According to r2SCAN ΔSCF on r2SCAN+rVV10 geometries, a surface Hf atom (bonded to 4 F and 4 O; 2.2 Å below the adsorbate-free surface's top heavy atom) beside reacted AlMe3 (split into CH3Al (on F) and C2H6 (with no bond to the surface)) on fluorinated monoclinic HfO2(-111), with 18.3 F per nm² (coverage 0.76 per nm²) (remark: its lab check passed, but had no case like this; the surface is metastable, as it has a lower form; other products may be lower; less sure, as electrons probably drifted into a level that the hole pulls down; less sure for a transition metal in a compound) has a Hf 4f7/2 BE shift from the substrate signal of 1.07 eV and a final-state (screening) contribution to the Hf 4f7/2 binding energy shift from the substrate line of 0.26 eV.